Calculated properties

Task: estimate the DFT (r2SCAN) result for CoRh₂Ga₈ (space group C2/m).
Answer: colour CIELAB (L*) 76, colour CIELAB (a*) 0.00, colour CIELAB (b*) -1 and colour CIELAB (C*) 1

Task: estimate the DFT (r2SCAN) result for Y6C2TeS3 (space group C2/m).
Answer: colour CIELAB (L*) 57, colour CIELAB (a*) 3, colour CIELAB (b*) -2 and colour CIELAB (C*) 3

Task: estimate the DFT (r2SCAN) result for NbV₄In (space group F4̄3m).
Answer: colour CIELAB (L*) 81, colour CIELAB (a*) 0.00, colour CIELAB (b*) 4 and colour CIELAB (C*) 4

Task: estimate the DFT (r2SCAN) result for CaCu₄Zn (space group F4̄3m).
Answer: colour CIELAB (L*) 83, colour CIELAB (a*) -1, colour CIELAB (b*) 6 and colour CIELAB (C*) 6

Q: What does r2SCAN+rVV10 give for AcTl2O (space group P4/nmm)?
A: The colour CIELAB (L*) is 83, the colour CIELAB (a*) is -4, the colour CIELAB (b*) is 7 and the colour CIELAB (C*) is 8.

Task: estimate the DFT (r2SCAN) result for FePd₂ (space group I4/mmm).
Answer: colour CIELAB (L*) 84, colour CIELAB (a*) 1, colour CIELAB (b*) 4 and colour CIELAB (C*) 4

Task: estimate the DFT (r2SCAN) result for MgIr₆Ga₅ (space group Cmmm).
Answer: colour CIELAB (L*) 74, colour CIELAB (a*) 2, colour CIELAB (b*) 2 and colour CIELAB (C*) 3

Task: estimate the DFT (r2SCAN) result for SrCaAuAl (space group Amm2).
Answer: colour CIELAB (L*) 81, colour CIELAB (a*) 3, colour CIELAB (b*) 10 and colour CIELAB (C*) 11

Q: What does DFT (r2SCAN) give for Y4PtAu3 (space group Pmm2)?
A: The colour CIELAB (L*) is 79, the colour CIELAB (a*) is 1, the colour CIELAB (b*) is 13 and the colour CIELAB (C*) is 13.

Task: estimate the r2SCAN+rVV10 result for hexagonal Bi2Ge2Te5 (space group P-3m1).
Answer: colour CIELAB (L*) 86, colour CIELAB (a*) 0.00, colour CIELAB (b*) -4 and colour CIELAB (C*) 4

Q: What does DFT (r2SCAN) give for Ti₄GaSnC₂ (space group P6̄m2)?
A: The colour CIELAB (L*) is 76, the colour CIELAB (a*) is 1, the colour CIELAB (b*) is 6 and the colour CIELAB (C*) is 6.

Q: What does r2SCAN+rVV10 give for HfGeTe (space group P4/nmm)?
A: The colour CIELAB (L*) is 67, the colour CIELAB (a*) is -1, the colour CIELAB (b*) is -7 and the colour CIELAB (C*) is 7.

Task: estimate the DFT (r2SCAN) result for Ca₂Rh₂Zn₁₅ (space group R3̄m).
Answer: colour CIELAB (L*) 85, colour CIELAB (a*) 2, colour CIELAB (b*) 2 and colour CIELAB (C*) 3

Q: What does DFT (r2SCAN) give for Ca2Au7 (space group Cmcm)?
A: The colour CIELAB (L*) is 83, the colour CIELAB (a*) is 2, the colour CIELAB (b*) is 11 and the colour CIELAB (C*) is 11.

Task: estimate the DFT (r2SCAN) result for La₃Ir₂Ga₄ (space group C2/m).
Answer: colour CIELAB (L*) 76, colour CIELAB (a*) 2, colour CIELAB (b*) 2 and colour CIELAB (C*) 3

Task: estimate the DFT (r2SCAN) result for LaPtZnGe₂ (space group I4̄m2).
Answer: colour CIELAB (L*) 76, colour CIELAB (a*) 0.00, colour CIELAB (b*) -1 and colour CIELAB (C*) 1

Q: What does DFT (r2SCAN) give for ScZr₂Zn (space group Immm)?
A: The colour CIELAB (L*) is 80, the colour CIELAB (a*) is 0.00, the colour CIELAB (b*) is -1 and the colour CIELAB (C*) is 1.

Task: estimate the DFT (r2SCAN) result for YCuZn (space group Pnma).
Answer: colour CIELAB (L*) 82, colour CIELAB (a*) 2, colour CIELAB (b*) 14 and colour CIELAB (C*) 14

Task: estimate the r2SCAN+rVV10 result for Y₈Si₃PTe₃ (space group R3̄m).
Answer: colour CIELAB (L*) 65, colour CIELAB (a*) 9, colour CIELAB (b*) 0.00 and colour CIELAB (C*) 9

Task: estimate the DFT (r2SCAN) result for Nb₃CrRu₂ (space group Cmmm).
Answer: colour CIELAB (L*) 83, colour CIELAB (a*) 0.00, colour CIELAB (b*) 4 and colour CIELAB (C*) 4

Task: estimate the r2SCAN+rVV10 result for Cs₃Ag₂PbBr₉ (space group P3̄m1).
Answer: colour CIELAB (L*) 30, colour CIELAB (a*) -8, colour CIELAB (b*) 4 and colour CIELAB (C*) 8

Q: What does DFT (r2SCAN) give for V₆GaAs (space group Pm3̄)?
A: The colour CIELAB (L*) is 82, the colour CIELAB (a*) is 1, the colour CIELAB (b*) is 0.00 and the colour CIELAB (C*) is 1.

Q: What does DFT (r2SCAN) give for Li₂Pd₅Sn (space group I4/mmm)?
A: The colour CIELAB (L*) is 79, the colour CIELAB (a*) is 1, the colour CIELAB (b*) is 2 and the colour CIELAB (C*) is 2.

Q: What does DFT (r2SCAN) give for Ti₆C₅ (space group C2/m)?
A: The colour CIELAB (L*) is 74, the colour CIELAB (a*) is -1, the colour CIELAB (b*) is 2 and the colour CIELAB (C*) is 2.

Q: What does r2SCAN+rVV10 give for ordered Sr₀.₅Ca₀.₅LaTe₂ (space group P2/m)?
A: The colour CIELAB (L*) is 43, the colour CIELAB (a*) is 5, the colour CIELAB (b*) is -16 and the colour CIELAB (C*) is 17.

Task: estimate the r2SCAN+rVV10 result for BaIrGeBi (space group P4/nmm).
Answer: colour CIELAB (L*) 76, colour CIELAB (a*) 1, colour CIELAB (b*) 8 and colour CIELAB (C*) 8

Q: What does r2SCAN+rVV10 give for Cs₂Gd₂Bi₂S (space group I4/mmm)?
A: The colour CIELAB (L*) is 64, the colour CIELAB (a*) is -7, the colour CIELAB (b*) is 2 and the colour CIELAB (C*) is 7.

Q: What does DFT (r2SCAN) give for Y₈NSe₄S₃ (space group R3̄m)?
A: The colour CIELAB (L*) is 76, the colour CIELAB (a*) is -1, the colour CIELAB (b*) is 39 and the colour CIELAB (C*) is 39.

Task: estimate the DFT (r2SCAN) result for BaCu6Sn2 (space group P4/mmm).
Answer: colour CIELAB (L*) 84, colour CIELAB (a*) -3, colour CIELAB (b*) 8 and colour CIELAB (C*) 9

Task: estimate the DFT (r2SCAN) result for Rh2ZnB (space group R3m).
Answer: colour CIELAB (L*) 73, colour CIELAB (a*) 0.00, colour CIELAB (b*) 1 and colour CIELAB (C*) 1

Task: estimate the DFT (r2SCAN) result for Y₂Rh₄Ga₃ (space group Cmce).
Answer: colour CIELAB (L*) 79, colour CIELAB (a*) 1, colour CIELAB (b*) 2 and colour CIELAB (C*) 2

Task: estimate the DFT (r2SCAN) result for MnNiIrGa (space group I4̄m2).
Answer: colour CIELAB (L*) 83, colour CIELAB (a*) -1, colour CIELAB (b*) 2 and colour CIELAB (C*) 3